Calculated properties

| Crystal | Symmetry | System | Method | Remark | Result |
|---|---|---|---|---|---|
| a-InGaZnO4 terminated by OH at an areal density of 6.9 nm⁻² | - | band of the antisymmetric Si-O stretch of O bonded to Ga and Si (one mode per cell) at the reacting site after the step O-H* + O-Si(SiCl3)Cl2* → (O)2Si(SiCl3)Cl* + HCl (earlier: Si2Cl6 binds at O-H and loses Cl as HCl; SiCl3 = trichlorosilyl), cell area 1.2 nm² | DFT-PBEsol | one small patch, and a learned potential made the glass; another conformer than in r2SCAN+rVV10; the product may have lower forms | average interatomic distance in the bonds that stretch 1.619 Å |
| (2×1)-reconstructed Ge(100) surface with each dimer atom capped by a single H | - | etch step (*Ge)GeCl3 → *GeCl + GeCl2(g) (GeCl2 leaving; once the site has reacted with 2 HCl), 1.28 nm² surface cell | r2SCAN+rVV10 | may include the relief of strain in an etched pit | zero point correction to the reaction energy (separated products) -0.04 eV |
| β-Si3N4 (0001) surface with NH2 and NH densities of 6.0 and 6.0 nm⁻², respectively | - | reaction N-H* + Sb(NMe2)3 → N-Sb(NMe2)2* + HNMe2 (first ligand exchange), 1.50 nm² surface cell | HSE06-D3(BJ)//r2SCAN+rVV10 | r2SCAN+rVV10 missed its lab check on barriers; includes a rearrangement after desorption | Ea,overall incl. desorption (largest energy increase from any state to a later one) 0.93 eV |
| diamond(100)-(2×1), with one H on each dimer atom | - | etch step (*C)2(*CH)CH + HF(g) → (*C)2(*CH)CF + H2(g) (HF replacing H), 1.01 nm² cell | transition-state theory on HSE06-D3(BJ)//r2SCAN+rVV10 with a CCSD(T) cluster correction | r2SCAN+rVV10 missed its lab check on barriers | decadic logarithm of the barrier-crossing frequency per vacant site in s⁻¹ from the gas at 1 Torr and 25 °C -67.6; decadic logarithm of the barrier-crossing frequency per vacant site in s⁻¹ from the gas at 1 Torr and 250 °C -36.9; decadic logarithm of the barrier-crossing frequency per vacant site in s⁻¹ from the gas at 1 Torr and 600 °C -20.4; log10 of the forward rate constant (s⁻¹) at 25 °C, starting from the adsorbed reactant -61.1 |
| SiC | P63mc, hexagonal | interstitial N at the core of the basal 30° Shockley partial dislocation with Si core atoms, 4H polytype, Burgers vector 1/3⟨1-100⟩, line along ⟨11-20⟩, glide plane (0001), core structure: glide set, with its core atoms paired along the line, one defect per 12.3 Å of line | dielectric-dependent r2SCAN hybrid on r2SCAN geometries | the same calculation in r2SCAN missed its lab check in Si | dislocation binding energy with the Fermi level at the middle of the band gap, positive if attractive, defect charge 0 in the bulk and +1 at the dislocation core 2.14 eV |
| CF2 adsorbed on fluorinated bixbyite In2O3(111), with 10.1 F per nm² | - | coverage 0.56 per nm², intact | r2SCAN+rVV10 | electrons probably enter the slab's conduction band, so it's sensitive to the cell and method; a lower structure may have been missed; one of several forms of this termination | min. d(C–F), adsorbate C to surface F 1.40 Å; min. d(C–O), adsorbate C to surface O 1.33 Å; maximum adsorption-induced C–F bond length change 0.026 Å |
| reaction Cu(hfac)2(g) + 2 Al(CH3CH(CH2)CH3)3(g) → CuAl2(s) + 4/7 Hhfac(g) + 6/7 CF2CCHCCF(g) + 6 CH3C(CH2)CH3(g) + 20/7 CO(g) + 6 HF(g) | - | Hhfac: hexafluoroacetylacetone (enol), hfac: hexafluoroacetylacetonate | rev-vdW-DF2 | this method missed its lab check, putting depositions too far uphill | ΔE_elec of reaction 7.39 eV; reaction free energy at 200 °C with each gas at 1 bar -3.75 eV; reaction free energy at 300 °C with each gas at 1 bar -5.88 eV; reaction free energy at 400 °C with each gas at 1 bar -8.00 eV |
| monoclinic HfO2 | - | copper-scandium pair (Cu_i–Sc_Hf), charge +1, spin 1/2, about C1 symmetry, nucleus: Hf with 7 O at 2.04 to 2.27 Å, 3.76 Å from the atom with the most spin | DD-PBE0 on HSE06 geometries | hardly checked against measurements for such a metal; the isotropic part lacks core polarization | ¹⁷⁷Hf Fermi contact hyperfine interaction 3.10 MHz; dipolar ¹⁷⁷Hf hyperfine coupling constant T (A∥ = a_iso + 2T) 0.74 MHz |
| RhAl | Pm-3m, cubic | germanium diffusion via vacancies, replacing rhodium, with a rhodium-site vacancy as its partner | DFT-r2SCAN | - | Bader charge on Ge at the saddle point -1.23 e; local magnetic moment on Ge in the transition state 0 μ_B; defect relaxation volume in the saddle-point configuration 8.2 Å^3; minimum Ge-Al distance at the transition state 2.62 Å; minimum Ge-Rh distance at the transition state 2.92 Å |
| a-Al2O3 on a-In3GaZn2O8 | - | Zn atom (bonded to 3 O at 1.84 to 2.02 Å; 2.2 Å from the defect's centre; 7.0 Å into the amorphous In3GaZn2O8 from the other interface) at an O vacancy (charge +2; 6.8 Å into the amorphous In3GaZn2O8 from the interface) in a stack | DFT-HSE06 | one small model of the interface; includes a wider rearrangement of the stack; an unsure alignment | Zn IAO charge (ground state) 1.49 e |
| ZrAl3 | I4/mmm | cleavage on the (101) plane, D023 structure, cut between atomic planes 0.49 Å apart, with Al outermost on both sides | DFT-r2SCAN | not checked against measurements | relaxed work of separation W_sep in the 1×1 surface cell (both surfaces combined) 3.68 J m-2; unrelaxed work of separation (both surfaces combined) 3.93 J m-2; maximum traction under rigid separation 25.1 GPa; crack opening at the maximum of the traction–separation curve 0.67 Å; rigid decohesion energy per bond crossing the cleavage plane 0.48 eV |
| gaseous NbF5(NCMe) | - | name: (acetonitrile)pentafluoroniobium | G0W0@ωB97X-D3(BJ)//ωB97X-D3(BJ) | not checked against measurements | negative of the energy of occupied level 1 relative to vacuum, counted from the highest, degenerate levels grouped 13.7 eV; negative of the energy of occupied level 2 relative to vacuum, counted from the highest, degenerate levels grouped 14.0 eV; negative of the energy of occupied level 3 relative to vacuum, counted from the highest, degenerate levels grouped 14.3 eV; negative of the energy of occupied level 4 relative to vacuum, counted from the highest, degenerate levels grouped 14.6 eV; negative of the energy of occupied level 5 relative to vacuum, counted from the highest, degenerate levels grouped 15.0 eV; negative of the energy of occupied level 6 relative to vacuum, counted from the highest, degenerate levels grouped 15.7 eV |
| monoclinic β-Ga2O3 (C2/m) with 8.33% of the Ga atoms replaced by Ta (3.2×10²¹ cm⁻³) | - | r2SCAN cell dimensions of the dopant-free crystal, periodic neutral dopants on 6-coordinate sites with O ligands, local point group m, spin-orbit effects excluded | DFT-r2SCAN | not checked against measurements; dopant states pin the Fermi level, so the carrier count is an estimate | ΔE on doping (lowest sublevel of the split CB edge, majority spin) -0.010 eV; fraction of the majority-spin conduction-band-edge spectral weight in the lowest of its split levels 84 %; doping-induced shift of the second-lowest majority-spin CBM sublevel 0.567 eV; majority-spin spectral weight of the second-lowest level of the split bottom of the conduction band 12 % |
| hydrogenated amorphous carbon (a-C:H) with 36% H (modelled as C96H54) | - | reaction C-C + HBr → C-Br + H-C of one molecule with one C-C bond, at one 1.58 Å bond picked for a low transition state, with the attacked C bonded to 4 C, and the leaving C to 1 H and 2 C at angles of 110° and 125° to the bond | r2SCAN+rVV10 | the glass is a bond-switching model; a higher saddle may lie on the way | ΔZPE‡ relative to the separated gas molecule and glass host 0.19 eV |
| Ga(CH3CH)(C2H5)2 + HF abstraction channel of the gas-phase F + Ga(C2H5)3 reaction | - | - | PBE0-D3(BJ)//ωB97X-D3(BJ) | the same calculation in ωB97M-V missed its lab check on activation energies; the saddle lies below the separated products | activation enthalpy ΔH‡ at 298 K for the doublet pathway from isolated reactants -191.2 kJ/mol |
| alpha-quartz SiO2 | P3221, trigonal | hydrogen-magnesium pair (H_i–Mg_Si), lowest-energy configuration for each charge state | DFT-HSE06 | not checked against measurements | minimum principal component of the elastic dipole tensor, charge state -1, Fermi level at the valence band maximum (positive for expansion) 0.0 eV; elastic dipole tensor, middle principal component, q = -1, EF at VBM, positive if the defect expands the lattice 1.9 eV; largest eigenvalue of the defect force-dipole tensor at charge -1, with the Fermi level at the valence band edge (positive when the defect expands the lattice) 9.1 eV |
| (001)-oriented anatase TiO2 after surface hydroxylation (4.7 × 10¹⁴ terminal OH groups/cm²) | - | O atom (bonded to C and Si; accepting an H bond from O) of intact adsorbed Si(nPr)(OMe)3, θ = 0.78 nm⁻² | r2SCAN ΔSCF on r2SCAN+rVV10 geometries | not checked against measurements; the real surface's full reconstruction is left out | core-level O 1s binding-energy shift (relative to O bonded to C and Si in gaseous Si(nPr)(OMe)3) -0.12 eV; initial-state part of the O 1s shift (relative to O bonded to C and Si in gaseous Si(nPr)(OMe)3) 1.24 eV; final-state (screening) part of the O 1s shift (relative to O bonded to C and Si in gaseous Si(nPr)(OMe)3) -1.36 eV |
| AlH2(dmap) adsorbed on Al-terminated NiAl(100) | - | dmap: 1-dimethylamino-2-propoxide | optB88-vdW//rev-vdW-DF2 | the same calculation in rev-vdW-DF2 missed its lab check | energy of adsorption (negative = exothermic) -3.29 eV; E_f [Al(s)/CH4(g)/H2O(g)/NH3(g)/H2(g) references] 0.17 eV |
| oxygen vacancy (V_O) in the vicinity of the β-Ga2O3(-201)/amorphous SiO2 interface | - | 6.1 Å into the β-Ga2O3 from interface 1, at a site bonded to 4 Ga, Fermi level at the VBM of β-Ga2O3, against O2 molecules | DFT-r2SCAN | one site in one model; not converged with the cell's size; not checked against measurements | E_f (q = +2) 0.32 eV |
| zinc blende AlN co-doped with 12.5% Be and 12.5% Ti on the cation sites | - | σ = 0, single SQS configuration, Al36Be6Ti6N48 | DFT-PBEsol | not checked against measurements | E − Ewz 28.9 meV per formula unit |
| beta-Ga2O3 | - | indium-beryllium pair (In_Ga–Be_Ga), charge 0, spin 1/2, on the Ga site with 4 O at a mean 1.84 Å and the Ga site with 6 O at a mean 2.00 Å, about C1 symmetry, nucleus: O with 1 Be at 1.61 Å and 2 Ga at 1.83 to 1.94 Å, 2.55 Å from the atom with the most spin | r2SCAN on HSE06 geometries | in a test radical the isotropic part was over 25% off the all-electron value | isotropic hyperfine parameter a for ¹⁷O -13.2 MHz; anisotropic ¹⁷O hyperfine coupling constant b (A∥ = a + 2b) -15.3 MHz |
| MoB | I41/amd, tetragonal | grain-boundary-free, perfectly rough surfaces (p = 0), orientationally averaged | RPBE + a Boltzmann size-effect model | not checked against measurements; its bulk resistivity comes from a calculation that missed its lab check | resistivity of a 5 nm wide square wire at 295 K 36.1 micro-ohm cm; resistivity of a 10 nm wide square wire at 295 K 25.2 micro-ohm cm; resistivity of a 20 nm wide square wire at 295 K 19.7 micro-ohm cm; resistivity of a 50 nm wide square wire at 295 K 16.6 micro-ohm cm |
| wurtzite GaN | P63mc | B on Ga's site next to a vacancy of Ga, charge 0, C1 symmetry, local vibrational mode: the 3rd highest of 6, in a phonon gap | DFT-r2SCAN | its lab check passed, but had no case like this; the ground state's spin is unsure | ¹¹B→¹⁰B isotope shift of the harmonic frequency for the defect's B atom 3.2 cm^-1 |
| H2SO5 oxidation of the Ge–Ge linkage of Ge(GeH3)2(OH)-GeH3 (a molecular model of germanium) in water | - | one-step oxidation mechanism, with 3 additional explicit waters, etchant as a preformed complex at 1 M | r2SCAN-D4/SMD//B3LYP-D4 | this method missed its lab check; B3LYP-D4 and ωB97M-V disagree, so the saddle may be misplaced; ωB97M-V's barriers for Ge and SiGe are far above those from measured etch rates | activation free energy at 25 °C (largest rise from the reactants or any earlier minimum) 53.7 kJ/mol; log10 of the Eyring rate constant per bond (s⁻¹) at 25 °C and 1 M preassociated etchant 3.4 |